ωB97X-D3(BJ) gives the transition state of the gas-phase oxidative addition Rh(EtCp)(CO) + CH3OH → RhH(CH3O)(EtCp)(CO) (singlet reaction channel) a length of the O-H bond being cleaved of 1.44 Å, a Mayer bond order of the breaking O–H bond of 0.30, an incipient Rh–O bond distance of 2.07 Å, a BO_Mayer(Rh–O) of the forming bond of 0.46, an incipient Rh–H bond distance of 1.57 Å and a BO_Mayer(Rh–H) of the forming bond of 0.64.
ωB97X-D3(BJ) gives the activated complex through which H2O oxidatively adds to Mo(CH2CHCHCH2)2 in the gas phase to yield MoH(CH2CHCHCH2)2(OH) (singlet reaction channel) a length of the O-H bond being cleaved of 1.36 Å, a Mayer bond order of the breaking O–H bond of 0.36, an incipient Mo–O bond distance of 2.13 Å, a BO_Mayer(Mo–O) of the forming bond of 0.57, an incipient Mo–H bond distance of 1.70 Å and a BO_Mayer(Mo–H) of the forming bond of 0.49.